SnCdAsP (space group R3m, no. 160) by r2SCAN+rVV10 -> reflectance (450 nm) 35 %, reflectance (550 nm) 33 %, reflectance (633 nm) 35 %, reflectance (650 nm) 35 %
AuRu2Sc8 (space group Imm2, no. 44) by DFT (r2SCAN) -> reflectance (450 nm) 48 %, reflectance (550 nm) 50 %, reflectance (633 nm) 51 %, reflectance (650 nm) 52 %